DFT (PBEsol) run on trigonal YGeTaO₆ (P312, #149), -3% equibiaxial strain in (0001), other strain components zero finished: median energy of the optical transitions = 9.006 eV, energy relative to the unstrained cell = 35.04 meV/atom, mean in-plane stress, positive in tension = -15.87 GPa
rev-vdW-DF2 run on monoclinic TeSe₃O₈ (Pm, #6), +1% axial strain in the [010] direction finished: median energy of the optical transitions = 6.081 eV, energy relative to the unstrained cell = 0.394 meV/atom, uniaxial stress, positive in tension = 1.104 GPa
r²SCAN+D3(BJ) run on trigonal H₈TiN₂F₆ (P3̄m1, #164), under an applied pressure of 1 GPa finished: median energy of the optical transitions = 12.26 eV
DFT (r2SCAN) run on La3O4At (P4/mmm) finished: median energy of the optical transitions = 7.545 eV
G0W0+BSE run on monoclinic GeH₄ (C2/c, #15) finished: median energy of the optical transitions = 5.896 eV
DFT (PBEsol) run on trigonal MgCd₃SeTe₃ (P3m1, #156), -3.6% equibiaxial strain in (0001), other strain components zero finished: median energy of the optical transitions = 4.551 eV, energy relative to the unstrained cell = 28.25 meV/atom, mean in-plane stress, positive in tension = -3.993 GPa
hybrid DFT (HSE06) run on monoclinic Sc₂AlNbO₇ (Cm, #8) finished: median energy of the optical transitions = 9.834 eV
hybrid DFT (HSE06) run on monoclinic Sr₂ZrPbO₆ (P2₁/c, #14) finished: median energy of the optical transitions = 9.266 eV
TASK run on monoclinic Cd₅HgO₆ (C2/m, #12) (remark: doubtful: so small a gap may close between the k-points) finished: median energy of the optical transitions = 6.138 eV
Hartree-Fock run on orthorhombic Na₂CdBr₄ (Cmmm, #65), -1.5% axial strain in the [001] direction finished: median energy of the optical transitions = 16.67 eV
HSE06+BSE run on rhombohedral SrPdH₆ (R3̄m, #166) finished: median energy of the optical transitions = 4.630 eV
DFT (r2SCAN) run on SrGeP2O8 (C2/m), -1.2% biaxial strain in the (001) plane finished: median energy of the optical transitions = 13.20 eV, energy relative to the unstrained cell = 3.229 meV/atom, mean in-plane stress, positive in tension = -3.108 GPa
TASK run on trigonal In₂Al₆Sb₅As₃ (P3m1, #156), biaxial ε∥ = -0.5%, (0001) plane finished: median energy of the optical transitions = 4.905 eV
r²SCAN+rVV10 run on PdTeO3 (P21/m), -1% biaxial strain in the (001) plane finished: median energy of the optical transitions = 5.213 eV, energy relative to the unstrained cell = 0.716 meV/atom, mean in-plane stress, positive in tension = -0.559 GPa
DFT (PBEsol) run on orthorhombic Sr₂CdPBi (Cmc2₁, #36) finished: median energy of the optical transitions = 2.907 eV
rev-vdW-DF2 run on B1 CaO finished: median energy of the optical transitions = 8.677 eV
DFT (PBEsol) run on tetragonal Ca₃Ga₂O₆ (I4/mmm, #139), +2% axial strain in the [100] direction finished: median energy of the optical transitions = 8.158 eV, energy relative to the unstrained cell = 0.389 meV/atom, uniaxial stress, positive in tension = 0.598 GPa
DFT (r2SCAN) run on O3-NaScO₂ (R3̄m, #166), sheared by +2.25% between the [0001] and [11̄00] axes finished: median energy of the optical transitions = 8.741 eV, energy relative to the unstrained cell = 1.049 meV/atom, shear stress = 1.311 GPa
HLE17 run on orthorhombic B₄BiAsSb₂ (Amm2, #38), biaxial ε∥ = +0.8%, (001) plane finished: median energy of the optical transitions = 4.590 eV
TASK run on orthorhombic ordered Ba₀.₂₅Sr₀.₇₅O₂ (Pmm2, #25), sheared by +3.38% between the [001] and [100] axes finished: median energy of the optical transitions = 11.72 eV
DFT (PBEsol) run on trigonal Li₃AgLu₄S₈ (P3̄m1, #164) finished: median energy of the optical transitions = 5.268 eV, hole mass (harmonic mean over directions) = 0.413 m_e
MS-B86bl run on orthorhombic CO₂ (Cmce, #64) finished: median energy of the optical transitions = 9.756 eV
hybrid DFT (HSE06) run on cubic ThRhAs (F4̄3m, #216) finished: median energy of the optical transitions = 3.874 eV
DFT (r2SCAN) run on Cd5S4Se (I4/m), -2% uniaxial strain along [001] finished: median energy of the optical transitions = 4.904 eV, energy relative to the unstrained cell = 3.177 meV/atom, uniaxial stress, positive in tension = -2.341 GPa